Within r2SCANh+SOC, SiS2 (space group P21/c, no. 14) (constrained to the GeS2 lattice) is found to have a calculated Eg of 3.87 eV. C7Si (space group P-4m2, no. 115) was studied in HSE06, where its calculated Eg equals 2.49 eV. SrLa2SnO6 (space group R3, no. 146) (R3 configuration, 67% heteroatomic pairs) was studied in AM05 (remark: doubtful: a label or description may not fit the structure that was computed), where its calculated Eg equals 3.89 eV. RuCu3Al5 (space group I-4m2, no. 119) (ε_[100] = +2.4%, uniaxial) was studied in OFR2, where its calculated Eg equals 0.00 eV. Within HISS, Sc3Ag3VS8 (space group R-3m) is found to have a calculated Eg of 0.00 eV. MnAl2TiO6 (space group R3, no. 146) was studied in PBEsol+DMFT (remark: not the ground state), where its calculated Eg equals 3.44 eV. Bi4Ge3O12 (space group I4/mmm, no. 139) (ε_[110] = +1.5%, uniaxial) was studied in HSE06+D3(BJ), where its calculated Eg equals 2.43 eV. In the lab, unstrained Bi4Ge3O12 (eulytite, I-43d) shows a band gap of 4.1 eV (298 K, approximate value). Al4InP2Sb3 (space group Imm2, no. 44) (ε_[001] = +0.75%, uniaxial) was studied in vdW-DF2, where its calculated Eg equals 0.26 eV. Within PBEsol, Mn7Fe (space group Fm-3m) is found to have a calculated Eg of 0.00 eV. NbW3S4Se4 (space group Imm2, no. 44) was studied in LDA, where its calculated Eg equals 0.00 eV. Within SCAN+rVV10, Ba2AgAuIn (space group Imm2, no. 44) is found to have a calculated Eg of 0.00 eV. C4Cl3CoO4Si (space group R3, no. 146) (ε_[11-20] = +0.75%, uniaxial) was studied in HSE06+D3, where its calculated Eg equals 5.42 eV.